Calculated properties

Calculations on a (110)-oriented MoGeSi surface (I4mm) (11.6 Å thick layer) with DFT-r2SCAN yield a work function of 4.13 eV.
With revPBE, we obtain for a (111)-oriented L12 TiZn3 surface (6.7 Å thick layer) a work function of 3.41 eV.
As measured, TiSi2 (Fddd) has a work function of 4.1 eV. With DFT-PBEsol, we obtain for a (001)-oriented C54 TiSi2 surface (Fddd) (4.3 Å thick layer) a work function of 3.78 eV.
With DFT-PBEsol, we obtain for a (111) film of Al3Ag (ca. 9 Å thick, outermost silver exchanged for indium) a work function of 4.07 eV.
With r²SCAN+rVV10, we obtain for a (0001)-oriented WMo2 surface (P-3m1) (5.4 Å thick layer) a work function of 4.07 eV.
With DFT-PBEsol, we obtain for a (110)-oriented Heusler NbRu2Al surface (4.3 Å thick layer) a work function of 4.63 eV.
Calculations on a (001)-oriented PtCu2 surface (Immm) (11.9 Å thick layer) with DFT-PBE yield a work function of 4.48 eV.
With DFT-r2SCAN, we obtain for a (010)-oriented PdNiGe2 surface (Pmc21) (11.9 Å thick layer) a work function of 4.28 eV.
When TiN (Fm-3m) is measured, the work function is 3.74 eV (approximate value). Calculations on the (001) face of osbornite (TiN) (6.3 Å thick layer) with DFT (LDA) yield a work function of 3.24 eV.
Calculations on a (010)-oriented W3GeSi5 surface (Fmm2) (6.9 Å thick layer) with DFT-r2SCAN yield a work function of 4.34 eV.
With DFT (LDA), we obtain for a sheet of ZrTe2 (P-3m1) (3L) a work function of 5.13 eV.
Calculations on a (110)-oriented CsCl-type RuAl surface (6.4 Å thick layer) with DFT-r2SCAN yield a work function of 4.75 eV.
With DFT-PBE, we obtain for a (110)-oriented B2 FeRh surface (4.3 Å thick layer) a work function of 4.70 eV.
Calculations on a (100) film of SnO2 (ca. 11 Å thick, outermost oxygen exchanged for selenium) with DFT-r2SCAN yield a work function of 5.35 eV.
With DFT-PBE, we obtain for a (001)-oriented KFeSe2 surface (C2/c) (10.4 Å thick layer) (remark: not the ground state) a work function of 4.54 eV.
Calculations on the (001) surface of BaNi2As2 (C2/m) (11.9 Å film) with DFT-PBEsol yield a work function of 4.06 eV.